Compound	Space group	Case	Functional	Remark	Nearest-neighbor distance averaged over all atoms [Å]	Slab thickness d between the centres of the outermost atoms [Å]	Shortest nearest-neighbor distance [Å]
Sr₂Ga₂Al(010) surface	C2/m	4.6 Å film	DFT (PBEsol)	-	2.770	3.643	2.358
InGa3PSb3	P1	(010) surface, 4.3 Å film	DFT (r2SCAN)	-	2.484	2.991	2.287
CaLaPt₄In₂(11-20) surface	P-6m2	4.6 Å film	DFT (r2SCAN)	-	2.717	2.589	2.652
MgSc₄PdCu₂(11-20) surface	R-3m	4.7 Å film	DFT (r2SCAN)	-	2.626	3.097	2.514
MgCd₄Se₅(100) surface	I-4	19.1 Å film	hybrid DFT (HSE06)	-	2.573	18.84	2.442
CsThS₂F(010) surface	P2₁/m	10.4 Å film	DFT (r2SCAN)	-	2.527	11.03	2.151
Mg4NiCu	P4/mcc	(101) surface, 4.0 Å film	DFT (r2SCAN)	-	2.479	2.743	2.291
Mg₂IrAl₃(10-10) surface	P6₃/mmc	9.1 Å film	DFT (r2SCAN)	-	2.706	7.691	2.563
Ti₄MoNi(110) surface	P4/mmm	8.7 Å film	DFT (r2SCAN)	-	2.539	6.682	2.451
Ag₃ZnIn₃(0001) surface	P6₃/mmc	11.1 Å film	DFT (r2SCAN)	-	2.767	9.169	2.699
Sc₈C₂N₃(110) surface	C2/m	5.5 Å film	DFT (r2SCAN)	-	2.146	4.341	2.096
GaMoO₄F(100) surface	P4/nmm	16.9 Å film	DFT (PBEsol)	-	1.808	16.40	1.685
La2PdCu	Amm2	(010) surface, 5.9 Å film	DFT (r2SCAN)	-	2.891	3.890	2.748
ScAuIn	P-62m	(10-10) surface, 4.4 Å film	DFT (r2SCAN)	-	2.829	3.263	2.824
Y₄AsTe₃(100) surface	I4/mmm	9.0 Å film	DFT (r2SCAN)	-	2.908	6.571	2.716
Ni₄ZnO₅(001) surface	Immm	7.3 Å film	DFT (r2SCAN)	not the ground state	2.017	5.778	1.992